r2SCAN+SOC run on In3Se (No. 139) (remark: doubtful: it includes the strain energy of another functional's geometry) finished: energy relative to the Imm2 phase = 122.1 meV/atom